Computed values

Q: What does HSE06 (relaxed in HSE06) give for an O vacancy in amorphous Ga2O3 (31 sampled sites that can trap electrons, Fermi level at the conduction band minimum) (remark: a learned potential made the glass; not checked against measurements)?
A: The share of sites whose stable charge is 0 is 97 % and the share of sites whose stable charge is +2 is 3 %.

Task: estimate the HISS result for an O vacancy binding two H atoms in amorphous Ga-Zn-O (Ga:Zn = 5:1) (8 sampled sites that can trap electrons, Fermi level at the conduction band minimum) (remark: a learned potential made the glass; not checked against measurements).
Answer: share of sites whose stable charge is 0 100 %